Calculated properties

[r2SCAN with a full core hole] amorphous InGaZnO4 of low density (4.75 g/cm³), O atom (of a hydroxyl; neighbours Ga at 1.93 Å (which has 4 O), Zn at 2.18 Å (4 O); H at 0.975 Å; 0.98 Å from the defect) at interstitial H (charge +1; as a hydroxyl; nearest metals Ga at 2.4 Å, Zn at 2.5 Å, Zn at 2.7 Å, Zn at 2.7 Å and Zn at 3.2 Å) (remark: such values missed their lab check; a learned potential made the glass): shift of the onset of the O K-edge absorption (relative to the same atom without the defect) = 1.46 eV, shift of the centroid of the O K-edge absorption (relative to the same atom without the defect) = 0.69 eV